Simulation summary

With DFT-LDA, we obtain for a neutral Sr interstitial in hexagonal Sr₅InGa₅ (P6̄m2) (33-atom cell, from the pure elements) (remark: doubtful: it includes the strain energy of another functional's geometry) an E_form of 1.6 eV.

Calculations on a Hf atom occupying a Ca lattice site (site 2 of 3) in tetragonal SrCa₅Mg₄ (P4/mmm) (1 in 20) with HSE06 hybrid DFT (remark: doubtful: it includes the strain energy of another functional's geometry) yield an energy of substitution of 1.9 eV.

Calculations on the (100) monoclinic Ti₃Pd₇ surface (C2/m) (13.7 Å film) with HSE06 hybrid DFT yield an electronic DOS in a window of about ±0.2 eV centered on the Fermi energy of 0.375 states/eV per atom.

Calculations on an ultrathin sheet of rhombohedral SrI₂ (R3̄m) (1 layer) with G0W0+BSE yield a lowest direct exciton binding energy of 1.645 eV and a first bright exciton energy EX of 5.899 eV.

Calculations on the (110) tetragonal Li₂O surface (P4₂/mnm) (9.1 Å film) with DFT-LDA (remark: doubtful: it includes the strain energy of another functional's geometry) yield a γ_surf of 0.8 J m⁻².

With SG4, we obtain for the (110) tetragonal TaO₂ surface (I4₁/a) (3.4 Å film) (remark: doubtful: it includes the strain energy of another functional's geometry) a γ_surf of 1.2 J m⁻².

Calculations on the (100) tetragonal VRu₄Ge₃ surface (I4/mmm) (8.4 Å film) with DFT (PBEsol) yield a work function of 4.7 eV.

Calculations on the (100) orthorhombic LiCaBi surface (Pnma) (11.5 Å film) with HSE06 hybrid DFT (remark: doubtful: it includes the strain energy of another functional's geometry) yield a γ_surf of 0.9 J m⁻².

Calculations on TaVGe (P4/nmm) with PET-OMat-S (machine-learned potential) yield an enthalpy of formation of -0.4 eV/atom.

Calculations on monoclinic NaAgBi₂W₄O₁₆ (Cm) with HSE06 hybrid DFT yield a calculated electronic band gap of 4.0 eV.

With r2SCAN meta-GGA, we obtain for Cu substituting for Ni in Mo4Ni3 (P6/mmm) (16.7% Cu) an a-axis lattice constant of 4.743 Å, a cell parameter along the c axis of 4.802 Å, an average distance from the dopant site to its 4 nearest neighbors of 2.368 Å and a volumetric strain based on volume per atom of 0.625 %.

With DFT (PBEsol), we obtain for the (110) tetragonal YSc₂Ni₃ surface (P4/mmm) (6.8 Å film) a γ_surf of 1.4 J m⁻².

Calculations on a Br atom occupying an O lattice site (site 1 of 5) in triclinic CaGe₂O₅ (P1̄) (1 in 20) with r2SCAN meta-GGA yield an a-axis lattice constant of 5.576 Å, a cell parameter along the b axis of 5.547 Å, a cell parameter along the c axis of 7.437 Å, an average distance from the dopant site to its 2 nearest neighbors of 2.501 Å and a volumetric strain based on volume per atom of 9.308 %.

Calculations on the (100) monoclinic Pb₂CdSeTe₂ surface (C2/m) (13.0 Å film) with HISS yield a valence band maximum below the vacuum level of 5.2 eV.

With HSE06 hybrid DFT, we obtain for monoclinic VNbO₄ (C2/c) an a-axis lattice constant of 6.560 Å, a cell parameter along the b axis of 10.29 Å and a cell parameter along the c axis of 4.860 Å.

Calculations on HfZr2AuN (P4/mmm) with DFT (PBEsol) yield a compression modulus of 178 GPa.